Calculated properties

With RPBE+D3, we obtain for K4BePAs (space group R3m) (remark: doubtful: it includes the strain energy of another functional's geometry) an energy of formation of -0.40 eV per atom.
With DFT (r2SCAN), we obtain for zinc-blende MgSe(110) surface (space group F4̄3m, No. 216) (thickness t = 8.4 Å) an ionization potential of 6.52 eV.
Calculations on ScAlO₃(112̄0) surface (space group R3c, No. 161) (thickness t = 7.6 Å) with DFT (PBE) yield an ionization potential of 6.60 eV.
With r²SCAN+D4, we obtain for a neutral missing Al atom in GaAlO₃ (space group R32, No. 155) (40-site supercell) a net spin moment of the cell of 3 μB and a largest spin moment on one atom of 0.527 μB.
With vdW-DF, we obtain for Na₃LiS₄(112̄0) surface (space group P6̄m2, No. 187) (thickness t = 6.5 Å) an ionization potential of 4.07 eV.
Calculations on the (001) surface plane of altaite (PbTe) (thickness t = 9.8 Å) with hybrid DFT (HSE06) yield a computed smallest direct gap of 1.305 eV. When bulk PbTe (rocksalt, Fm-3m) is measured, the smallest direct gap is 0.32 eV (300 K, direct).
With GLLB-SC, we obtain for BeZn₂F₆ (space group C222, No. 21) a mean electron mass of 0.84 electron masses.
Calculations on Fe(001) surface (space group Im3̄m, No. 229) (thickness t = 13.8 Å) with EAM (force field) yield a surface energy of 1.79 J/m². Experimentally, Fe (bcc, Im-3m) has a mean surface energy of 2.1 J/m².
With AM05, we obtain for HfGeZr₂O₈ (space group P4̄2m, No. 111) (remark: doubtful: it includes the strain energy of another functional's geometry) an energy of mixing from HfZrO4 and GeZrO4 in the Pban structure of -37.43 meV/atom.
With DFT (PBEsol), we obtain for B₂AsSb(112̄0) surface (space group R3m, No. 160) (thickness t = 8.9 Å) an ionization potential of 4.90 eV.
With DFT (r2SCAN), we obtain for SrCdF₄ (space group P4/mmm, No. 123) a mean electron mass of 0.50 electron masses.
Calculations on ZrHf₅N₆ (space group C2/m, No. 12) with SCAN yield a density of states within about 0.4 eV of the Fermi level of 0.275 states/eV per atom.
With PBE+D3(BJ), we obtain for CdHg₃I₃Br₅ (space group Pmm2, No. 25) a lattice constant a of 4.308 Å, a lattice constant b of 8.508 Å and a lattice constant c of 11.74 Å.
With DFT (PBEsol), we obtain for a neutral Mn vacancy in MnZn (space group Pm-3m) (32-atom cell, Mn-rich) a defect formation energy of 0.50 eV.
Calculations on α-Co (space group P6₃/mmc, No. 194) with DFT (PBEsol) yield a computed band gap of 0.00 eV. Experiment gives Co (P63/mmc) a band gap of 0 eV (a metal, no gap).
With HSE06@PBE, we obtain for a (110)-oriented film of LiZnN (approximately 10 Å thick, with In on the outermost Li sites) a computed smallest direct gap of 1.744 eV.
Calculations on a neutral missing B atom (site 2 of 2) in LiB₄Ge (space group Pmmm, No. 47) (pure-element reservoirs, 24-atom supercell) with DFT (PBE) yield a defect formation energy of 0.79 eV.
With DFT (PBEsol), we obtain for CoMnN₂(112̄0) surface (space group R3m, No. 160) (thickness t = 6.0 Å) (remark: doubtful) a density of states within about 0.2 eV of the Fermi level of 0.622 states/eV per atom.
With DFT (LDA), we obtain for a sheet of Tl5InI6 an energy of mixing from InI and TlI as such sheets of 0.207 meV/atom.
With DFT (r2SCAN), we obtain for the (111) surface of Li2O (space group Fm-3m) (7.9 Å film) a surface energy of 0.66 J/m².
With DFT (PBE), we obtain for Al₃Ag (space group Pm3̄m, No. 221) a lattice constant a of 4.077 Å, a density of 4.625 g/cm³, a mean distance to the nearest neighbour of 2.883 Å and a shortest distance between two atoms of 2.883 Å.
With DFT (PBEsol), we obtain for W₂MoS₉ (space group Cmmm, No. 65) a density of states within about 0.4 eV of the Fermi level of 0.568 states/eV per atom.
With DFT (PBE), we obtain for a neutral H interstitial in Ge₃Si₆C (space group Cm, No. 8) (pure-element reservoirs, 30-atom supercell) (remark: doubtful: it includes the strain energy of another functional's geometry) a defect formation energy of -0.04 eV.
Calculations on B20 CoSi (space group P2₁3, No. 198) with optB86b-vdW (remark: doubtful: it includes the strain energy of another functional's geometry) yield an energy of formation of -0.61 eV per atom. Experiment gives it a formation enthalpy of -24 kcal/mol, or -0.52 eV/atom (FeSi type).